Calculated properties

Crystal  Symmetry  System  Theory  Result
MoW2Se4Te2  P3m1, No. 156  biaxially strained by -0.75% in the (0001) plane  SCAN  hole eff. mass (directional harmonic avg.) 0.621 m0
PICl6  P-421m, No. 113  at 4 GPa  r²SCAN+D3(BJ)  atomic volume 24.8 Å3/atom
CrIr5  Cmmm  spins parallel  MS-PBEl  atomic volume 13.6 Å3/atom
SnF2  P4/nmm, No. 129  -  WC  calculated Eg (direct) 2.891 eV
Al2WZr2  P4/mbm, No. 127  -  RPA@r²SCAN  ΔHf -0.23 eV atom⁻¹
SnIrCoMg  F-43m, No. 216  biaxially strained by -3% in the (110) plane  PBEsol  atomic volume 14.3 Å3/atom
RhSrO6Br  P312, No. 149  -  MACE-MPA-0+D3(BJ) (machine-learned potential)  bulk modulus B0 64 GPa
Ag3Ni3Ru2  Pmm2, No. 25  -  HSE06  magnetization M 0.87 Bohr magnetons per atom
CoPdB2  Pmc21  -  PBEsol  ΔHf -0.17 eV atom⁻¹
WMn2InB4  Pmmm  -  PET-OMat-S (machine-learned potential)  Voigt–Reuss–Hill shear modulus 67.36 GPa; modulus of elasticity (Hill average) 178.7 GPa; Poisson's ratio (Hill) 0.327; polycrystalline longitudinal elastic wave velocity vl 5.303 km/s; vt (polycrystal) 2.690 km/s; θD from elastic constants 415.6 K
ZrSi  Cmmm, No. 65  -  r2SCAN  N(E) within ~0.2 eV of EF 0.404 states/eV per atom; mean magnitude of the group velocity on the Fermi surface 4.788 10⁵ m/s
InBi2Se4  R-3m  -  HISS  calculated band gap 0.00 eV